Relaxed structures from a DFT study of interstitial Mn in HfZrO4 (P-1)

They can include metastable forms and reference structures, such as a clean host or a free molecule. Learned potentials proposed many of the starting structures, and made any amorphous part.

A periodic cell (Hf12MnO48Zr12, charge +3, atomic moments summing to 3.8 μB), relaxed in r2SCAN with forces of up to 0.24 eV/Å left:
73
Lattice="-6.0065 5.1987 -5.2178 -6.0416 -5.2094 -5.2139 -3.3502 0.0228 10.493" pbc="T T T"
O -8.491 -0.908 -7
Zr -10.156 0.232 -6.675
O -9.013 1.77 -5.999
O -10.909 -1.261 -5.286
O -6.254 1.26 -5.171
O -6.28 -3.971 -5.097
O -11.368 1.316 -5.089
O -8.152 -1.793 -4.441
O -8.072 3.564 -4.411
Hf -9.916 -2.733 -4.114
Hf -9.862 2.368 -4.098
Zr -7.014 -0.24 -3.789
Zr -12.069 -0.189 -3.674
O -8.686 0.874 -3.453
Zr -6.577 4.993 -3.527
O -5.379 -1.351 -2.783
O -10.47 -1.328 -2.692
O -5.184 3.806 -2.657
O -5.954 1.426 -2.604
O -5.774 -3.837 -2.455
O -10.961 1.377 -2.472
O -12.772 -0.862 -1.765
O -7.602 -0.821 -1.798
Zr -4.557 0.248 -1.75
O -7.565 4.386 -1.786
O -2.527 -0.826 -1.68
Zr -14.48 0.229 -1.481
Zr -9.365 0.236 -1.483
Hf -6.501 -2.383 -1.068
Hf -6.484 2.841 -1.035
O -8.201 -3.438 -0.86
O -3.045 1.588 -0.788
O -8.202 1.787 -0.805
O -10.009 -1.267 -0.094
O -4.808 -1.19 -0.121
Mn -2.66 -0.063 0.022
O -10.501 1.291 0.139
O -5.403 1.316 0.058
O -12.324 -1.744 0.829
O -7.176 -1.747 0.804
O -7.212 3.487 0.831
Hf -8.933 -2.792 1.093
Hf -8.929 2.399 1.105
Zr -11.145 -0.218 1.532
Zr -6.033 -0.194 1.529
O -2.607 0.802 1.667
O -7.79 -4.311 1.814
O -12.892 0.861 1.849
O -7.75 0.88 1.796
O -9.553 -1.36 2.515
O -4.41 -1.339 2.504
O -9.602 3.856 2.549
O -10.047 1.348 2.734
O -4.875 1.374 2.706
O -10.092 -3.843 2.764
O -6.718 -0.86 3.442
Zr -8.45 0.207 3.713
Zr -3.353 0.2 3.724
Hf -10.609 2.748 4.149
Hf -5.545 2.836 4.149
Hf -10.662 -2.377 4.157
Hf -5.565 -2.375 4.167
O -7.265 1.749 4.419
O -7.303 -3.43 4.451
O -9.155 -1.288 5.126
O -3.999 -1.246 5.134
O -9.09 3.929 5.185
O -4.46 1.287 5.349
O -6.306 -1.712 6.107
Hf -7.999 -2.79 6.323
Hf -8 2.415 6.274
Zr -5.11 -0.164 6.761
O -6.899 0.884 7.047

A periodic cell (Hf12MnO48Zr12, charge +2, atomic moments summing to 2.9 μB), relaxed in r2SCAN with forces of up to 0.15 eV/Å left:
73
Lattice="-6.0065 5.1987 -5.2178 -6.0416 -5.2094 -5.2139 -3.3502 0.0228 10.493" pbc="T T T"
O -8.491 -0.86 -6.979
Zr -10.221 0.221 -6.725
Hf -7.334 -2.387 -6.292
Hf -7.31 2.779 -6.285
O -9.077 1.766 -5.992
O -10.807 -1.242 -5.228
O -6.241 -3.911 -5.095
O -11.464 1.238 -5.124
O -6.249 1.278 -5.072
O -8.057 -1.736 -4.359
O -8.087 3.411 -4.275
Hf -10.01 2.396 -4.213
Hf -9.752 -2.818 -4.052
Zr -6.844 -0.241 -3.679
Zr -12.05 -0.226 -3.625
O -8.615 0.946 -3.384
O -5.316 -1.365 -2.699
O -5.269 3.856 -2.659
O -10.432 -1.353 -2.643
Mn -8.112 2.6 -2.57
O -5.832 -3.851 -2.49
O -10.959 1.348 -2.479
O -5.79 1.351 -2.442
O -7.646 -0.848 -1.756
O -7.616 4.259 -1.756
O -12.752 -0.868 -1.715
O -2.462 -0.877 -1.725
Zr -9.421 0.142 -1.458
Zr -4.181 0.215 -1.487
Zr -14.483 0.231 -1.447
Hf -6.511 -2.385 -1.081
O -8.146 1.798 -0.865
Hf -6.221 2.809 -0.921
O -8.208 -3.465 -0.775
O -3.024 1.768 -0.77
O -4.925 -1.273 -0.103
O -10.024 -1.292 -0.04
O -10.442 1.279 0.15
O -5.298 1.281 0.186
O -7.198 -1.763 0.851
O -12.336 -1.737 0.888
O -7.149 3.435 0.859
Hf -8.921 2.427 1.147
Hf -8.932 -2.816 1.157
Zr -0.8 -0.137 1.538
Zr -11.137 -0.212 1.588
Zr -6.047 -0.208 1.568
O -7.776 -4.345 1.842
O -7.767 0.88 1.799
O -2.575 0.856 1.837
O -12.869 0.889 1.857
O -4.439 -1.349 2.529
O -9.55 -1.346 2.561
O -9.53 3.847 2.564
O -10.066 -3.836 2.798
O -10.052 1.381 2.791
O -4.906 1.37 2.778
O -6.727 -0.845 3.485
Zr -8.466 0.233 3.761
Zr -3.377 0.249 3.76
Hf -5.571 -2.378 4.183
Hf -5.566 2.81 4.204
O -7.28 -3.44 4.467
O -7.29 1.764 4.477
O -9.102 -1.252 5.176
O -3.974 -1.271 5.153
O -9.141 3.95 5.204
O -4.472 1.282 5.396
O -6.285 -1.732 6.091
Hf -8.007 -2.781 6.366
Hf -8 2.408 6.387
Zr -5.109 -0.203 6.812
O -6.848 0.877 7.088

A periodic cell (Hf12MnO48Zr12, charge +1, atomic moments summing to 2 μB), relaxed in r2SCAN with forces of up to 0.27 eV/Å left:
73
Lattice="-6.0065 5.1987 -5.2178 -6.0416 -5.2094 -5.2139 -3.3502 0.0228 10.493" pbc="T T T"
O -8.546 -0.922 -6.993
Zr -10.255 0.189 -6.684
Hf -7.363 -2.407 -6.299
Hf -7.347 2.762 -6.292
O -9.08 1.709 -5.989
O -10.957 -1.309 -5.28
O -6.244 -3.919 -5.079
O -11.438 1.238 -5.071
O -6.301 1.251 -5.132
O -8.181 -1.783 -4.413
O -8.15 3.456 -4.37
Hf -9.903 2.333 -4.097
Zr -12.111 -0.246 -3.657
Zr -7.011 -0.248 -3.735
Zr -6.754 4.981 -3.601
O -8.731 0.829 -3.423
O -5.425 -1.385 -2.755
O -10.515 -1.379 -2.68
O -5.265 3.787 -2.666
O -11.004 1.34 -2.457
O -5.96 1.372 -2.547
O -5.829 -3.867 -2.448
O -7.665 -0.871 -1.765
O -7.623 4.347 -1.752
O -12.812 -0.89 -1.737
O -2.624 -0.915 -1.735
Zr -4.468 0.176 -1.641
Zr -9.411 0.202 -1.471
Zr -14.53 0.21 -1.45
Hf -6.536 -2.423 -1.056
Hf -6.51 2.797 -1.053
O -8.255 -3.472 -0.798
O -3.068 1.651 -0.779
O -8.248 1.753 -0.79
O -10.061 -1.297 -0.072
O -4.95 -1.33 -0.107
Mn -2.674 -0.048 0.051
O -5.465 1.276 0.094
O -10.54 1.262 0.161
O -7.256 -1.78 0.841
O -7.253 3.444 0.85
O -12.369 -1.77 0.855
Hf -8.985 -2.828 1.128
Hf -8.973 2.374 1.131
Hf -3.892 2.397 1.104
Zr -6.067 -0.24 1.534
Zr -11.19 -0.242 1.563
O -7.837 -4.351 1.838
O -7.801 0.847 1.808
O -2.606 0.868 1.771
O -12.921 0.848 1.86
O -9.599 -1.376 2.54
O -4.456 -1.369 2.517
O -9.629 3.845 2.571
O -4.945 1.331 2.731
O -10.139 -3.866 2.796
O -10.097 1.349 2.771
O -6.766 -0.881 3.461
Zr -8.502 0.21 3.737
Zr -3.381 0.187 3.735
Hf -5.605 -2.395 4.174
Hf -5.595 2.801 4.169
O -7.314 1.729 4.444
O -7.318 -3.459 4.46
O -9.182 -1.276 5.151
O -4.033 -1.278 5.151
O -9.105 3.899 5.193
O -4.514 1.258 5.373
O -6.342 -1.736 6.092
Hf -8.065 2.388 6.339
Hf -8.045 -2.812 6.363
Zr -5.165 -0.204 6.789
O -6.927 0.858 7.053

A periodic cell (Hf12MnO48Zr12, atomic moments summing to 2.9 μB), relaxed in r2SCAN with forces of up to 0.30 eV/Å left:
73
Lattice="-6.0065 5.1987 -5.2178 -6.0416 -5.2094 -5.2139 -3.3502 0.0228 10.493" pbc="T T T"
O -8.598 -0.887 -7.007
Zr -10.397 0.238 -6.893
Hf -7.393 -2.396 -6.319
Hf -7.383 2.804 -6.317
O -9.095 1.729 -6.009
O -10.921 -1.286 -5.328
O -6.307 -3.934 -5.158
O -11.47 1.305 -5.137
O -6.227 1.317 -5.122
Mn -9.207 -0.228 -4.739
O -8.149 3.493 -4.449
O -8.081 -1.896 -4.321
Hf -9.888 2.467 -4.147
Zr -12.09 -0.194 -3.693
Zr -6.869 -0.175 -3.676
O -8.607 1.05 -3.338
O -5.382 3.855 -2.777
O -5.298 -1.373 -2.705
O -10.449 -1.331 -2.743
O -5.963 -3.797 -2.573
O -10.988 1.367 -2.489
O -5.811 1.389 -2.482
O -2.528 -0.874 -1.821
O -12.786 -0.847 -1.78
O -7.652 -0.814 -1.767
O -7.641 4.347 -1.781
Zr -14.538 0.237 -1.497
Zr -4.261 0.219 -1.529
Zr -9.391 0.264 -1.473
Hf -6.518 -2.369 -1.1
Hf -6.483 2.828 -1.078
O -8.258 -3.421 -0.822
O -3.075 1.731 -0.806
O -8.197 1.77 -0.769
O -4.94 -1.257 -0.101
O -10.059 -1.243 -0.09
O -10.522 1.305 0.14
O -5.416 1.269 0.117
O -12.373 -1.703 0.831
O -7.266 -1.725 0.816
O -7.22 3.477 0.819
Hf -8.986 -2.791 1.104
Hf -3.838 2.304 1.103
Hf -8.954 2.421 1.116
Zr -6.091 -0.208 1.532
Zr -0.944 -0.211 1.47
Zr -11.185 -0.19 1.557
O -7.822 -4.314 1.792
O -2.71 0.791 1.781
O -12.915 0.932 1.784
O -7.805 0.898 1.817
O -9.618 -1.329 2.526
O -4.501 -1.327 2.518
O -9.579 3.873 2.513
O -4.971 1.377 2.74
O -10.119 -3.818 2.751
O -10.108 1.376 2.762
O -6.795 -0.851 3.447
Zr -3.376 0.227 3.725
Zr -8.515 0.257 3.743
Hf -5.623 -2.363 4.15
Hf -5.581 2.849 4.146
O -7.341 -3.433 4.415
O -7.29 1.776 4.428
O -9.158 -1.254 5.131
O -4.037 -1.259 5.124
O -9.156 3.955 5.125
O -4.509 1.306 5.351
O -6.367 -1.703 6.032
Hf -8.109 -2.764 6.312
Hf -8.041 2.427 6.33
Zr -5.169 -0.199 6.758
O -6.89 0.904 7.041

A periodic cell (Hf12MnO48Zr12, atomic moments summing to 3 μB), relaxed in r2SCAN with forces of up to 0.24 eV/Å left:
73
Lattice="-6.0065 5.1987 -5.2178 -6.0416 -5.2094 -5.2139 -3.3502 0.0228 10.493" pbc="T T T"
O -8.541 -0.909 -7.013
Zr -10.274 0.184 -6.721
Hf -7.393 -2.433 -6.296
Hf -7.365 2.775 -6.298
O -9.093 1.706 -6.01
O -10.956 -1.295 -5.3
O -6.228 -3.913 -5.104
O -11.433 1.238 -5.083
O -6.284 1.236 -5.148
O -8.158 -1.759 -4.425
O -8.051 3.274 -4.3
Hf -9.902 -2.775 -4.131
Hf -9.858 2.278 -4.094
Zr -12.105 -0.241 -3.67
Zr -6.971 -0.249 -3.737
O -8.733 0.753 -3.426
O -5.396 -1.381 -2.758
O -10.519 -1.369 -2.683
O -5.266 3.798 -2.687
O -5.95 1.383 -2.564
O -5.822 -3.848 -2.464
O -10.988 1.342 -2.458
O -12.81 -0.885 -1.753
O -7.648 -0.882 -1.765
O -2.582 -0.912 -1.768
O -7.629 4.357 -1.758
Zr -4.382 0.214 -1.68
Zr -14.533 0.22 -1.454
Zr -9.389 0.193 -1.477
Hf -6.497 -2.41 -1.063
Hf -6.497 2.809 -1.084
O -8.211 -3.463 -0.766
O -3.061 1.681 -0.778
O -8.233 1.754 -0.807
O -10.051 -1.293 -0.078
O -4.878 -1.306 -0.09
O -5.44 1.281 0.095
O -10.526 1.268 0.153
Mn -3.087 -0.252 0.385
O -7.224 -1.762 0.832
O -12.38 -1.744 0.837
O -7.24 3.449 0.834
Hf -8.964 -2.816 1.126
Hf -8.963 2.382 1.118
Zr -6.059 -0.221 1.539
Zr -11.186 -0.237 1.558
Zr -0.822 -0.203 1.555
O -7.816 -4.336 1.835
O -12.905 0.865 1.845
O -7.796 0.859 1.805
O -2.604 0.98 1.868
O -9.59 -1.366 2.529
O -4.429 -1.363 2.505
O -9.599 3.847 2.547
O -4.958 1.34 2.735
O -10.122 -3.858 2.78
O -10.09 1.355 2.76
O -6.754 -0.876 3.456
Zr -8.503 0.21 3.735
Zr -3.36 0.228 3.758
Hf -5.593 -2.388 4.17
Hf -5.597 2.811 4.167
O -7.298 -3.46 4.448
O -7.313 1.742 4.425
O -9.17 -1.281 5.142
O -4.027 -1.269 5.147
O -9.117 3.911 5.15
O -4.493 1.278 5.367
O -6.341 -1.728 6.068
Hf -8.05 -2.811 6.349
Hf -8.087 2.41 6.321
Zr -5.154 -0.212 6.788
O -6.893 0.9 7.009

A periodic cell (Hf12MnO48Zr12, atomic moments summing to 1.1 μB), relaxed in r2SCAN with forces of up to 0.14 eV/Å left:
73
Lattice="-6.0065 5.1987 -5.2178 -6.0416 -5.2094 -5.2139 -3.3502 0.0228 10.493" pbc="T T T"
O -8.543 -0.932 -6.995
Zr -10.266 0.184 -6.698
Hf -7.364 -2.424 -6.28
Hf -7.348 2.778 -6.284
O -9.084 1.708 -5.996
O -10.951 -1.309 -5.294
O -6.178 -3.883 -5.09
O -11.438 1.234 -5.081
O -6.287 1.248 -5.144
O -8.167 -1.807 -4.405
O -8.11 3.367 -4.332
Hf -9.886 2.315 -4.098
Zr -12.093 -0.256 -3.667
Zr -6.999 -0.253 -3.744
O -8.738 0.787 -3.435
O -5.412 -1.371 -2.751
O -10.516 -1.396 -2.687
O -5.258 3.805 -2.685
O -5.978 1.395 -2.576
O -5.812 -3.841 -2.456
O -10.997 1.339 -2.458
O -12.808 -0.897 -1.75
O -7.655 -0.866 -1.768
O -7.618 4.367 -1.758
O -2.633 -0.925 -1.721
Zr -4.45 0.22 -1.637
Zr -9.402 0.201 -1.481
Zr -14.517 0.221 -1.447
Hf -6.515 -2.406 -1.061
Hf -6.508 2.818 -1.088
O -8.238 -3.456 -0.798
O -3.035 1.616 -0.759
O -8.26 1.769 -0.812
O -10.05 -1.292 -0.077
O -4.92 -1.314 -0.09
Mn -2.821 -0.182 0.125
O -5.532 1.314 0.072
O -10.533 1.265 0.161
O -7.24 -1.763 0.833
O -12.368 -1.748 0.843
O -7.26 3.467 0.833
Hf -8.961 -2.818 1.124
Hf -3.888 2.345 1.067
Hf -8.965 2.382 1.12
Zr -6.037 -0.218 1.525
Zr -11.18 -0.24 1.564
Zr -0.784 -0.169 1.555
O -7.818 -4.338 1.839
O -2.616 0.847 1.802
O -7.792 0.865 1.805
O -12.897 0.866 1.866
O -9.591 -1.373 2.535
O -4.44 -1.371 2.517
O -9.626 3.856 2.564
O -4.948 1.322 2.729
O -10.125 -3.861 2.796
O -10.087 1.356 2.768
O -6.76 -0.884 3.446
Zr -8.493 0.216 3.732
Zr -3.357 0.194 3.745
Hf -5.59 -2.383 4.168
Hf -5.585 2.807 4.166
O -7.298 1.726 4.441
O -7.278 -3.464 4.462
O -9.172 -1.265 5.147
O -4.028 -1.268 5.153
O -9.086 3.902 5.162
O -4.499 1.27 5.378
O -6.334 -1.709 6.081
Hf -8.077 2.409 6.332
Hf -8.026 -2.798 6.369
Zr -5.161 -0.188 6.795
O -6.905 0.9 7.056

A periodic cell (Hf24MnO96Zr24, atomic moments summing to 3 μB), relaxed in r2SCAN with forces of up to 0.13 eV/Å left:
145
Lattice="4.2063 -10.4216 -5.2528 -4.2767 -10.3946 5.2606 -6.9153 -0.0147 -10.4522" pbc="T T T"
Zr -3.503 -10.626 -14.153
O -2.469 -9.052 -12.969
O -4.315 -6.107 -12.27
O -4.304 -11.278 -12.246
Zr -0.909 -10.217 -11.995
Hf -3.163 -12.821 -11.572
Hf -3.141 -7.61 -11.565
O -4.892 -13.891 -11.287
O -4.853 -8.684 -11.254
O -6.739 -16.904 -10.557
O -6.722 -11.701 -10.566
O -1.595 -11.707 -10.589
O -6.702 -6.511 -10.571
O -6.642 -1.314 -10.568
O -2.056 -9.153 -10.388
O -3.905 -17.364 -9.652
O -3.922 -12.18 -9.666
O -3.884 -6.963 -9.652
Hf -5.618 -18.431 -9.362
Hf -5.638 -13.244 -9.372
Hf -5.613 -8.029 -9.367
Hf -0.507 -8.008 -9.426
Hf -5.595 -2.83 -9.373
Zr -2.754 -10.647 -8.99
Zr -7.866 -15.845 -8.926
Zr -2.724 -15.843 -8.947
Zr -7.848 -10.644 -8.918
Zr -7.824 -5.458 -8.93
Zr -2.697 -5.432 -8.946
O -4.462 -14.751 -8.669
O -4.473 -9.567 -8.679
O 0.683 -9.522 -8.739
O -4.428 -4.347 -8.669
O -6.276 -16.967 -7.951
O -6.261 -11.78 -7.952
O -1.174 -11.789 -8.007
O -6.237 -6.574 -7.952
O -1.099 -6.556 -7.976
O -6.155 -1.414 -7.922
O -1.711 -8.999 -7.814
O -6.768 -14.266 -7.717
O -1.636 -14.267 -7.737
O -6.75 -9.062 -7.718
O -6.757 -3.871 -7.735
O -3.447 -16.49 -7.027
O -8.562 -11.294 -7.001
O -3.426 -11.28 -7.028
O 1.649 -11.314 -7.018
O -8.54 -6.095 -6.998
O -3.418 -6.07 -7.024
Zr -0.16 -10.192 -6.937
Zr -5.181 -15.396 -6.751
Zr -5.156 -4.981 -6.751
Zr -5.166 -10.198 -6.74
Hf -2.283 -18.013 -6.325
Hf -7.396 -12.806 -6.296
Hf -2.273 -12.811 -6.32
Hf -7.367 -7.605 -6.3
Hf -2.266 -7.592 -6.33
O -4.013 -19.063 -6.055
O -9.106 -13.889 -6.011
O -3.985 -13.873 -6.039
O -9.072 -8.675 -6.016
O -3.985 -8.662 -6.045
O 1.173 -8.714 -6.029
O -3.951 -3.466 -6.038
O -0.656 -11.716 -5.35
O -0.689 -6.478 -5.356
O -5.852 -16.893 -5.338
O -0.71 -16.917 -5.345
O -5.82 -11.693 -5.331
O -5.799 -6.481 -5.333
O -1.194 -9.126 -5.155
O -1.197 -14.375 -5.124
O -6.296 -14.34 -5.1
O -6.285 -9.138 -5.097
O -6.276 -3.924 -5.11
O -1.139 -3.925 -5.118
Mn 1.16 -10.658 -4.896
O 2.11 -6.927 -4.457
O -3.049 -17.349 -4.435
O -8.132 -12.166 -4.392
O -3.007 -12.155 -4.428
O -3.006 -6.942 -4.423
O -2.986 -1.74 -4.414
O 2.18 -12.332 -4.332
Hf 0.372 -7.965 -4.165
Hf 0.38 -13.329 -4.126
Hf -4.735 -13.225 -4.131
Hf -4.721 -8.02 -4.135
Hf -4.705 -2.821 -4.148
Zr -1.848 -15.868 -3.704
Zr -6.949 -10.639 -3.691
Zr -1.824 -10.626 -3.716
Zr -1.821 -5.419 -3.71
O 1.528 -14.845 -3.452
O -3.563 -14.735 -3.422
O -8.679 -9.55 -3.414
O -3.552 -9.536 -3.43
O 1.626 -9.426 -3.386
O -3.543 -4.332 -3.428
O -0.205 -11.77 -2.753
O -0.265 -16.999 -2.722
O -5.354 -11.768 -2.711
O -5.353 -6.562 -2.716
O -0.235 -6.548 -2.731
O -0.774 -19.483 -2.488
O -0.748 -14.273 -2.493
O -5.872 -14.248 -2.476
O -5.849 -9.052 -2.48
O -0.725 -9.055 -2.51
O -0.714 -3.846 -2.496
O -2.574 -16.507 -1.793
O -7.648 -11.266 -1.756
O -2.53 -11.284 -1.798
O -2.534 -6.087 -1.79
Zr -4.287 -15.381 -1.506
Zr 0.844 -15.42 -1.51
Zr -4.274 -10.188 -1.504
Zr 0.869 -10.18 -1.501
Zr -4.264 -4.992 -1.507
Zr 0.879 -4.984 -1.523
Hf -1.398 -18.023 -1.068
Hf -6.504 -12.792 -1.058
Hf -1.373 -12.798 -1.082
Hf -1.364 -7.598 -1.085
Hf -1.33 -2.404 -1.066
O -3.094 -13.865 -0.792
O -3.078 -8.678 -0.796
O -3.066 -3.481 -0.789
O -4.936 -11.681 -0.083
O -0.231 -19.498 0.118
O -0.292 -14.332 0.118
O -5.402 -9.131 0.138
O -0.265 -9.135 0.114
O -0.242 -3.947 0.107
O -2.127 -12.143 0.816
O -2.1 -6.972 0.819
Hf -3.847 -13.213 1.115
Hf -3.831 -8.025 1.109
Zr -6.06 -10.619 1.555
O -2.683 -14.726 1.817
O -2.668 -9.537 1.818
O -4.494 -11.755 2.537
Zr -3.38 -10.175 3.749

A periodic cell (Hf12MnO48Zr12, charge -1, atomic moments summing to 2.1 μB), relaxed in r2SCAN with forces of up to 0.17 eV/Å left:
73
Lattice="-6.0065 5.1987 -5.2178 -6.0416 -5.2094 -5.2139 -3.3502 0.0228 10.493" pbc="T T T"
O -8.528 -0.863 -6.986
Zr -10.271 0.205 -6.703
Hf -7.361 -2.369 -6.266
Hf -7.39 2.842 -6.336
O -9.154 1.806 -6.061
O -10.927 -1.264 -5.293
O -6.474 1.389 -5.184
O -6.308 -3.949 -5.088
O -11.41 1.292 -5.064
O -8.084 -1.724 -4.39
O -8.151 3.513 -4.415
Hf -9.809 -2.778 -4.086
Hf -9.833 2.408 -4.111
Zr -12.063 -0.204 -3.66
Zr -6.842 -0.155 -3.699
O -8.655 0.932 -3.401
O -5.267 -1.377 -2.701
O -10.461 -1.329 -2.689
O -5.365 3.842 -2.696
O -5.864 -3.854 -2.455
O -10.97 1.385 -2.457
O -5.837 1.374 -2.429
O -7.615 -0.854 -1.767
O -2.5 -0.778 -1.764
O -7.657 4.333 -1.761
O -12.752 -0.822 -1.736
Zr -9.352 0.24 -1.504
Zr -4.237 0.272 -1.451
Zr -14.511 0.228 -1.448
Hf -6.47 -2.361 -1.051
Hf -6.466 2.843 -1.043
O -8.179 -3.441 -0.762
O -8.176 1.756 -0.766
O -3.039 1.779 -0.765
O -10.023 -1.257 -0.074
O -4.923 -1.229 -0.074
O -10.506 1.277 0.122
O -5.355 1.317 0.175
O -7.22 3.498 0.844
O -12.371 -1.727 0.851
O -7.22 -1.71 0.862
Hf -8.938 -2.785 1.138
Hf -8.961 2.411 1.115
Zr -11.182 -0.227 1.544
Zr -0.923 -0.231 1.537
Zr -6.04 -0.18 1.583
O -7.78 -4.306 1.84
O -12.947 0.779 1.847
O -7.763 0.924 1.825
O -2.637 0.907 1.84
O -9.6 -1.328 2.54
O -4.467 -1.328 2.536
O -9.497 3.852 2.577
O -10.154 1.419 2.703
O -10.044 -3.796 2.812
O -4.944 1.383 2.782
O -6.772 -0.846 3.535
Zr -8.571 0.285 3.707
Zr -3.36 0.257 3.756
Hf -5.584 -2.379 4.187
Hf -5.582 2.845 4.196
O -7.326 1.84 4.419
O -7.316 -3.442 4.481
O -4.005 -1.258 5.136
O -9.084 -1.286 5.18
O -9.157 3.972 5.173
O -4.44 1.329 5.379
Mn -7.518 -0.297 5.971
O -6.254 -1.882 6.206
Hf -8.124 2.378 6.304
Hf -8.071 -2.913 6.397
Zr -5.062 -0.159 6.829
O -6.765 1.057 7.138

A periodic cell (Hf12MnO48Zr12, charge -1, atomic moments summing to 2 μB), relaxed in r2SCAN with forces of up to 0.14 eV/Å left:
73
Lattice="-6.0065 5.1987 -5.2178 -6.0416 -5.2094 -5.2139 -3.3502 0.0228 10.493" pbc="T T T"
O -8.45 -0.862 -6.961
Zr -10.237 0.19 -6.696
Hf -7.355 2.808 -6.365
Hf -7.358 -2.452 -6.298
O -9.086 1.776 -6.039
O -10.878 -1.286 -5.248
O -6.238 -3.988 -5.121
O -11.456 1.243 -5.11
O -6.298 1.226 -5.121
O -8.084 -1.882 -4.392
O -8.227 3.525 -4.442
Hf -9.93 2.366 -4.165
Zr -6.908 -0.357 -3.712
Zr -12.043 -0.266 -3.669
Zr -6.828 4.878 -3.61
O -8.77 0.715 -3.545
Mn -7.342 2.189 -3.396
O -10.458 -1.402 -2.669
O -5.292 -1.422 -2.711
O -5.072 3.887 -2.632
O -5.817 -3.867 -2.49
O -10.974 1.33 -2.464
O -5.837 1.311 -2.495
O -12.774 -0.899 -1.762
O -7.624 -0.875 -1.774
O -2.508 -0.882 -1.819
O -7.549 4.455 -1.639
Zr -14.508 0.208 -1.479
Zr -9.383 0.183 -1.494
Zr -4.247 0.202 -1.539
Hf -6.479 -2.423 -1.088
Hf -6.416 2.832 -1.051
O -8.238 -3.413 -0.802
O -8.178 1.73 -0.834
O -3.048 1.711 -0.816
O -10.026 -1.284 -0.078
O -4.938 -1.296 -0.117
O -10.493 1.262 0.139
O -5.361 1.251 0.124
O -7.215 -1.768 0.839
O -12.35 -1.723 0.842
O -7.202 3.43 0.856
Hf -8.937 -2.829 1.114
Hf -3.781 2.328 1.108
Hf -8.929 2.38 1.092
Zr -6.038 -0.229 1.532
Zr -11.155 -0.238 1.568
O -7.778 -4.348 1.81
O -7.779 0.85 1.805
O -2.641 0.811 1.815
O -12.85 0.886 1.861
O -9.557 -1.374 2.525
O -4.473 -1.378 2.512
O -9.572 3.846 2.497
O -4.959 1.338 2.747
O -10.087 -3.862 2.759
O -10.056 1.368 2.755
O -6.759 -0.884 3.459
Zr -8.483 0.209 3.746
Zr -3.331 0.218 3.716
Hf -5.583 -2.394 4.162
Hf -5.572 2.8 4.175
O -7.28 -3.49 4.447
O -7.298 1.73 4.448
O -9.119 -1.313 5.141
O -4.007 -1.29 5.117
O -9.118 3.904 5.093
O -4.482 1.274 5.36
O -6.329 -1.747 6.055
Hf -8.046 -2.855 6.351
Hf -8.079 2.431 6.353
Zr -5.159 -0.215 6.751
O -6.882 0.877 7.052

A periodic cell (Hf12MnO48Zr12, charge +1, atomic moments summing to 2 μB), relaxed in r2SCAN with forces of up to 0.10 eV/Å left:
73
Lattice="-6.0065 5.1987 -5.2178 -6.0416 -5.2094 -5.2139 -3.3502 0.0228 10.493" pbc="T T T"
O -8.531 -0.874 -7.031
Zr -10.282 0.193 -6.742
Hf -7.39 -2.401 -6.343
O -8.961 1.73 -6.066
O -10.913 -1.279 -5.301
O -6.344 -3.97 -5.166
O -11.335 1.29 -5.118
O -6.184 1.27 -5.072
O -8.092 -1.765 -4.41
O -8.044 3.436 -4.394
Hf -9.82 -2.822 -4.107
Hf -9.797 2.409 -4.118
Zr -12.019 -0.221 -3.676
Zr -6.936 -0.218 -3.697
O -8.651 0.876 -3.43
O -10.435 -1.358 -2.699
O -5.354 -1.339 -2.736
O -5.287 3.846 -2.688
O -5.886 -3.865 -2.528
O -10.943 1.367 -2.466
O -5.807 1.366 -2.475
O -7.63 -0.863 -1.777
O -2.499 -0.925 -1.777
O -7.614 4.323 -1.764
O -12.721 -0.852 -1.746
Zr -14.466 0.226 -1.485
Zr -9.355 0.226 -1.486
Zr -4.263 0.246 -1.499
Hf -6.461 -2.388 -1.077
Hf -6.447 2.819 -1.052
O -8.171 -3.462 -0.792
O -8.171 1.746 -0.771
O -3.056 1.741 -0.818
O -9.996 -1.273 -0.082
O -4.86 -1.279 -0.11
O -5.358 1.278 0.137
O -10.495 1.284 0.165
O -7.184 -1.742 0.826
O -7.184 3.466 0.847
O -12.297 -1.741 0.873
Hf -8.908 -2.816 1.107
Hf -8.894 2.392 1.132
Zr -6 -0.221 1.54
Zr -0.887 -0.222 1.541
Zr -11.091 -0.243 1.553
O -7.742 -4.321 1.818
O -12.859 0.924 1.828
O -7.726 0.867 1.83
O -2.632 0.858 1.803
O -9.547 -1.363 2.53
O -4.412 -1.364 2.521
O -9.468 3.868 2.585
O -10.068 -3.844 2.742
Mn -12.353 2.611 2.663
O -10.004 1.342 2.79
O -4.919 1.361 2.753
O -6.703 -0.87 3.485
Zr -3.336 0.225 3.732
Zr -8.419 0.221 3.751
Hf -5.559 -2.405 4.173
Hf -5.534 2.825 4.162
Hf -10.491 2.817 4.295
O -7.312 -3.43 4.446
O -7.264 1.771 4.462
O -9.171 -1.265 5.127
O -4.019 -1.286 5.173
O -9.011 3.974 5.221
O -4.442 1.283 5.355
O -6.393 -1.727 6.119
Hf -8.214 -2.79 6.254
Hf -7.963 2.405 6.398
Zr -5.072 -0.19 6.796
O -6.824 0.876 7.084
